{"formula": "a-InGaZnO (In:Ga:Zn = 3:1:1)", "case": "In atom (neighbours O at 2.08, 2.08, 2.13, 2.20 and 2.22 Å; nearest metal Ga at 3.18 Å; 4.36 Å from the defect) at an O vacancy (charge +1; the missing O was bonded to 3 In and 1 Ga; nearest metals Ga at 1.7 Å, In at 2.2 Å, In at 2.5 Å, In at 2.9 Å and In at 3.4 Å)", "xc": "DFT-r2SCAN", "remark": "a learned potential made the glass; this form is never the stable one in HSE06", "s-orbital spin population in the atom's PAW sphere [electrons]": 0.002, "np↑ − np↓ within the atomic PAW sphere [electrons]": 0.000, "on-site d spin population (PAW sphere) [electrons]": 0.000}